Simulation summary

r2SCAN+rVV10 and r2SCAN run on monoclinic BiScS3 (P2_1/m) finished: electron Frohlich coupling = 1.63, electron polaron binding = 54 meV, electron polaron mass = 1.0 m_e, hole Frohlich coupling = 1.44, hole polaron binding = 48 meV, hole polaron mass = 0.80 m_e
r2SCAN+rVV10 and r2SCAN run on rhombohedral PtSn3S8 (R-3m) finished: electron Frohlich coupling = 0.783, electron polaron binding = 24 meV, electron polaron mass = 0.53 m_e, hole Frohlich coupling = 1.26, hole polaron binding = 40 meV, hole polaron mass = 1.4 m_e
r²SCAN run on rhombohedral YAg3Se3 (R-3) finished: electron Frohlich coupling = 0.646, electron polaron binding = 14 meV, electron polaron mass = 0.18 m_e, mean longitudinal polar phonon = 22 meV
r2SCAN+rVV10 and r2SCAN run on tetragonal Ag3CuIn4Te8 (P-4) finished: electron Frohlich coupling = 0.111, electron polaron binding = 2.2 meV, electron polaron mass = 0.058 m_e, hole Frohlich coupling = 0.276, hole polaron binding = 5.6 meV, mean longitudinal polar phonon = 20 meV